First-principles data

Calculations on the reaction CCHC(C)O* + O* → CCC(C)O* + OH* on Mo(110) with r2SCAN+rVV10//rev-vdW-DF2 (remark: the same calculation in rev-vdW-DF2 missed its lab check) yield an activation barrier from the separately adsorbed reactants of 2.10 eV. With rev-vdW-DF2, we obtain for the reaction Rh(hfac)* + O* → Rh* + CF3C(O)2CHC(CF3)O* on Rh(111) (hfac: hexafluoroacetylacetonate) (remark: this method missed its lab check; the saddle is only one stage's, and another may be higher; DFT didn't follow the whole path) an activation barrier from the separately adsorbed reactants of 1.49 eV. With rev-vdW-DF2, we obtain for the reaction Al(CH3)* + H* → Al* + CH4* on Al/Sc-terminated Al3Sc(111) (remark: this method missed its lab check) an activation barrier from the separately adsorbed reactants of 2.08 eV. Calculations on the reaction Al(CH3CH(CH2)CH3)3Cl* + Ti(N(CH3)2)2Cl* → Ti(CH3CH(CH2)CH3)(N(CH3)2)2Cl* + Al(CH3CH(CH2)CH3)2Cl* on Al-terminated Al3Ti(110) with r2SCAN+rVV10//rev-vdW-DF2 (remark: the same calculation in rev-vdW-DF2 missed its lab check; only an estimate, as no saddle converged) yield an activation barrier from the separately adsorbed reactants of 1.52 eV.